Computed values

We ran PBEsol on CaGeSeTe (space group P2/m) (remark: doubtful: the cell and its end members may not have kept one structure) and found that its mixing energy relative to CaGeTe$_{2}$ and CaGeSe$_{2}$ in the R$\bar{3}$m structure is 42.12 meV/atom.